DFT results

1. WNbNaO6 (P-421m), -1% biaxial strain in the (001) plane: PET-MAD-S 1.6 (machine-learned potential) V/N 12.3 A^3/atom
2. Sn2CuSb3 (Cc), at 4 GPa: r²SCAN V/N 29.6 A^3/atom
3. Mg3CdS2Te2 (R3m): r²SCAN V/N 28.2 A^3/atom
4. Cu3NiCo2 (P3m1): PBEsol V/N 10.9 A^3/atom